Simulation summary

According to HSE06+D3(BJ), Pt3ZrTeSe7 (P3m1) (uniaxial ε_[11-20] = +3%, ε_⊥ = 0) has a calculated energy gap of 0.00 eV.